compound, space group, case, theory, result
Mn2SiGe (100), "P2_1, No. 4", 4.6 Å film, r²SCAN, work function 4.33 eV
HgCdSSe (11-20), "P3m1, No. 156", 8.4 Å film, GGA-PBE, ionization potential 5.66 eV